{"compound": "CCoLa", "space_group": "P2_1/c", "system": "(010) surface, 12.5 Å film", "method": "HSE06", "remark": "doubtful: it includes the strain energy of another functional's geometry", "surface energy γ [J/m²]": 1.3}
{"compound": "WMoPd4", "space_group": "P4/mmm", "system": "Ta substituting for W, 1 in 9", "method": "PBEsol", "remark": "doubtful", "substitution energy E_sub [eV]": -0.9}
{"compound": "MgNiO3", "space_group": "Pnma", "system": "(001) surface, 9.7 Å film", "method": "HSE06", "calculated E_gap [eV]": 1.3}
{"compound": "double perovskite Ca2CoO6W", "system": "neutral Co vacancy, 40-atom cell", "method": "PBEsol", "net spin magnetization integrated over the cell [μB]": 7, "highest spin moment of any atom [μB]": 2.717}
{"compound": "Cd4ZnS5", "space_group": "R3m", "system": "(11-20) surface, 6.1 Å film", "method": "HSE06", "calculated Eg^dir [eV]": 2.818}
{"compound": "Fe3Pt", "space_group": "P6_3/mmc", "lab value": "Fe3Pt (Cu3Au (L1_2) type, ordered, Pm-3m): saturation moment per atom 2.2 μB (extrapolated to 0 K, magnetization)", "method": "HSE06", "remark": "doubtful: the cells may be in different spin or electronic states, so their differences needn't come from the stated change", "net magnetization [μB/atom]": 2.5}
{"compound": "Nb6CP2", "space_group": "C2/m", "system": "V substituting for Nb (14-fold site), 1 in 18", "method": "r2SCAN", "a-axis lattice constant [Å]": 10.44, "length of lattice vector b [Å]": 3.333, "lattice parameter c [Å]": 7.792, "average distance from the dopant atom to the nearest neighboring atom [Å]": 2.083, "change in cell volume per atom [%]": -0.890}
{"compound": "NbRu3", "space_group": "I4/mmm", "system": "Mn at the Ru position (site 2 of 2), 1 in 24", "method": "r2SCAN", "a-axis lattice constant [Å]": 3.855, "lattice parameter c [Å]": 7.845, "mean dopant–neighbour distance over the 12 closest atoms [Å]": 2.763, "change in cell volume per atom [%]": 0.134}